Computed values

When Ta2Ru5SiB2 in No. 127 is calculated with r2SCAN meta-GGA, the mean Bader charge (Ta) is 1.47 e, the mean Bader charge (Ru) is -0.58 e, the mean Bader charge (Si) is 0.56 e and the mean Bader charge (B) is -0.29 e. We ran r2SCAN meta-GGA on Y3Zr2TaN6 in No. 12 and found that its mean Bader charge (Y) is 1.79 e, its mean Bader charge (Zr) is 2.08 e, its mean Bader charge (Ta) is 2.17 e and its mean Bader charge (N) is -1.95 e.